Calculations on PdNb in P4/nmm, no. 129 with PET-MAD-S 1.6 (machine-learned potential) yield a bulk modulus B of 178 GPa.
With DFT (PBEsol), we obtain for W in Im-3m a bulk modulus B of 324 GPa. When it is measured, the bulk modulus is 300 GPa (bcc, single crystal, 298 K, derived from measured single-crystal elastic constants).